Q: What does r2SCAN on r2SCAN+rVV10 geometries give for an antipolar o-HfO2 (100) film (Pbca, freestanding, 6 cation layers thick) (indexed on a 10.0 × 5.2 × 5.0 Å cell, bare) (remark: not checked against measurements; it may have no barrier to the lower form; only metastable)?
A: The γ_surf (mean of both faces) is 2.11 J m⁻², the energy above the bulk monoclinic (P21/c) polymorph is 621.8 meV per cation and the abs. face-to-face vacuum-level offset is 0.00 eV.

Q: What does LDA on r2SCAN+rVV10 geometries give for a slab model of the tetragonal Hf0.5Zr0.5O2 (001) surface (P42/nmc, free-standing, 6 cation layers) (indexed on a 3.6 × 3.6 × 5.2 Å cell, Hf and Zr in alternate planes, bare) (remark: not checked against measurements; it may have no barrier to the lower form; only metastable)?
A: The γ_surf (mean of both faces) is 1.70 J m⁻², the energy above the bulk monoclinic (P21/c) polymorph is 538.8 meV per cation and the abs. face-to-face vacuum-level offset is 0.00 eV.